Task: estimate the DFT-LDA result for Hf4RhIn (P4/mmm).
Answer: DOS near E_F (about ±0.2 eV) 0.691 states/eV per atom

Task: estimate the HSE result for tetragonal Cd2MgSn (P4/mmm, #123) (on the lattice of MgAg2Sn).
Answer: DOS near E_F (about ±0.2 eV) 0.284 states/eV per atom and average Fermi velocity 13.39 10⁵ m/s

Task: estimate the mBEEF result for tetragonal GeHgIn2Sr (I4mm, #107) (-2.4% biaxial strain in the (110) plane, other dimensions held).
Answer: DOS near E_F (about ±0.2 eV) 0.290 states/eV per atom, strain energy 10.37 meV per atom and ⟨σ_∥⟩ (tension positive) -2.617 GPa

Q: What does rSCAN give for cubic BP (Fm-3m, #225)?
A: The DOS near E_F (about ±0.2 eV) is 0.353 states/eV per atom and the average Fermi velocity is 11.67 10⁵ m/s.

Q: What does DFT-LDA give for tetragonal PdPt6Ti (P4/mmm, #123) (at 15 GPa)?
A: The DOS near E_F (about ±0.2 eV) is 0.847 states/eV per atom.

Q: What does GGA-PBEsol give for tetragonal Au4Y (I4/mmm, #139)?
A: The DOS near E_F (about ±0.2 eV) is 0.405 states/eV per atom.

Q: What does HSE give for rhombohedral In2Lu2S (R-3m, #166) (on the lattice of Sc2In2S)?
A: The DOS near E_F (about ±0.2 eV) is 0.420 states/eV per atom.

Q: What does WC give for Rh2NiSb (I4/mmm)?
A: The DOS near E_F (about ±0.2 eV) is 1.187 states/eV per atom, the average Fermi velocity is 2.547 10⁵ m/s, the spin polarisation near the Fermi level is -28.92 % and the max. atomic spin moment m_s is 0.241 μB.

Q: What does PBEsol+SOC give for tetragonal CaFe2Si2 (I4/mmm, #139) (+2% uniaxial strain along [100])?
A: The DOS near E_F (about ±0.2 eV) is 0.877 states/eV per atom, the max. atomic spin moment m_s is 1.471 μB and the maximum absolute local orbital moment is 0.043 μB.

Task: estimate the r²SCAN result for orthorhombic PtV2Zn5 (C222, #21).
Answer: DOS near E_F (about ±0.2 eV) 0.577 states/eV per atom, spin polarisation near the Fermi level 43.54 % and max. atomic spin moment m_s 2.022 μB

Task: estimate the vdW-DF3-opt1 result for trigonal Al2LaPt2Sc (P-3m1, #164).
Answer: DOS near E_F (about ±0.2 eV) 0.695 states/eV per atom

Q: What does optB88-vdW give for tetragonal N2ScZr (P4/mmm, #123) (-1.5% uniaxial strain along [110])?
A: The DOS near E_F (about ±0.2 eV) is 0.226 states/eV per atom, the average Fermi velocity is 8.564 10⁵ m/s, the strain energy is 4.058 meV per atom and the uniaxial stress (+ tensile, − compressive) is -7.345 GPa.

Q: What does HSE give for monoclinic AlCu (P2/m, #10)?
A: The DOS near E_F (about ±0.2 eV) is 0.239 states/eV per atom.

Task: estimate the r²SCAN result for tetragonal Ge4LaSr (I-4m2, #119).
Answer: DOS near E_F (about ±0.2 eV) 0.337 states/eV per atom, intraband plasma frequency ω_p (isotropic average) 3.552 eV, Drude plasma frequency for light polarized in the basal plane 3.694 eV, ħω_p,c 3.249 eV, direction-averaged ρλ 24.31 10⁻¹⁶ Ω m² and basal-plane ρλ 23.48 10⁻¹⁶ Ω m²

Task: estimate the MS2 result for tetragonal IrMo2Rh (P4/mmm, #123) (+0.8% biaxial strain in the (001) plane).
Answer: DOS near E_F (about ±0.2 eV) 0.502 states/eV per atom, average Fermi velocity 7.068 10⁵ m/s, strain energy 3.012 meV per atom and ⟨σ_∥⟩ (tension positive) 4.586 GPa

Q: What does SCAN give for TiNiCuAl (F-43m) (at 8 GPa)?
A: The DOS near E_F (about ±0.2 eV) is 0.458 states/eV per atom and the average Fermi velocity is 3.496 10⁵ m/s.

Q: What does BLYP give for tetragonal CuGa2V (P4/mmm, #123)?
A: The DOS near E_F (about ±0.2 eV) is 0.403 states/eV per atom and the average Fermi velocity is 3.857 10⁵ m/s.

Q: What does r²SCAN+D3(BJ)-ATM give for hexagonal Cu5Pd (P-62m, #189) (on the lattice of PdZn5)?
A: The DOS near E_F (about ±0.2 eV) is 0.355 states/eV per atom.

Task: estimate the GGA-PBEsol result for rhombohedral GeLaNi2 (R-3m, #166) (remark: doubtful: the average over energy may be far from the value at the Fermi level itself, and can even change the other way).
Answer: DOS near E_F (about ±0.2 eV) 0.735 states/eV per atom

Task: estimate the MS-B86bl result for tetragonal BaNRu (P42/mmc, #131).
Answer: DOS near E_F (about ±0.2 eV) 0.449 states/eV per atom

Task: estimate the r²SCAN+rVV10 result for Pt2Mo-type Ni2V.
Answer: DOS near E_F (about ±0.2 eV) 0.807 states/eV per atom and average Fermi velocity 3.664 10⁵ m/s

Task: estimate the r²SCAN+SOC result for AgSn2 (Fm-3m) (+0.8% biaxial strain in the (111) plane) (remark: doubtful).
Answer: DOS near E_F (about ±0.2 eV) 0.478 states/eV per atom and average Fermi velocity 10.53 10⁵ m/s

Task: estimate the r²SCAN result for hexagonal AlNb (P63/mmc, #194).
Answer: DOS near E_F (about ±0.2 eV) 0.551 states/eV per atom, average Fermi velocity 5.448 10⁵ m/s, intraband plasma frequency ω_p (isotropic average) 5.336 eV, Drude plasma frequency for light polarized in the basal plane 5.918 eV, ħω_p,c 3.919 eV and direction-averaged ρλ 10.75 10⁻¹⁶ Ω m²

Task: estimate the GGA-PBEsol result for tetragonal As2BaIrNi (I-4m2, #119).
Answer: DOS near E_F (about ±0.2 eV) 0.902 states/eV per atom

Task: estimate the HSE result for NbMoAl (Imma).
Answer: DOS near E_F (about ±0.2 eV) 0.530 states/eV per atom

Q: What does HSE06+D3(BJ) give for black P (Cmce, #64) (+4.5% shear strain between [100] and [001])?
A: The DOS near E_F (about ±0.2 eV) is 0.018 states/eV per atom, the strain energy is 10.02 meV per atom and the shearing stress is 4.051 GPa.

Task: estimate the DFT-LDA result for orthorhombic AlMo (Cmmm, #65).
Answer: DOS near E_F (about ±0.2 eV) 0.564 states/eV per atom and average Fermi velocity 6.730 10⁵ m/s

Q: What does DFT-LDA give for BaRuP (P4/nmm) (on the lattice of SrRuP)?
A: The DOS near E_F (about ±0.2 eV) is 0.736 states/eV per atom.

Q: What does AM05 give for tetragonal AuIrNiTa (I-4m2, #119)?
A: The DOS near E_F (about ±0.2 eV) is 0.446 states/eV per atom and the average Fermi velocity is 4.508 10⁵ m/s.

Q: What does GGA-PBEsol give for orthorhombic Pt2Zr (Immm, #71)?
A: The DOS near E_F (about ±0.2 eV) is 0.604 states/eV per atom, the average Fermi velocity is 3.752 10⁵ m/s, the Hill-averaged shear modulus G_H is 46.74 GPa, the VRH Young's modulus is 130.4 GPa and the Hill-averaged Poisson ratio is 0.395.

Q: What does DFT-LDA give for cubic IrMgPbSc (F-43m, #216) (remark: doubtful: the result may owe much to the strain of another method's geometry)?
A: The DOS near E_F (about ±0.2 eV) is 0.143 states/eV per atom.

Q: What does GGA-PBEsol give for tetragonal BHf5N4 (I4/m, #87)?
A: The DOS near E_F (about ±0.2 eV) is 0.253 states/eV per atom, the Hill-averaged shear modulus G_H is 181.9 GPa, the VRH Young's modulus is 442.2 GPa, the elastic stiffness constant C11 is 531.5 GPa, the elastic stiffness constant C12 is 134.5 GPa and the elastic stiffness constant C13 is 104.5 GPa.